Computed values

Formula & Space group & System & Functional & Density of states within about 0.4 eV of the Fermi level [states/eV per atom] \\
\hline
NbW3Se7Te & P3m1 & S incorporated on the Se sublattice (SSe) (site 4 of 7), 1 out of 21 & rVV10 & 0.310 \\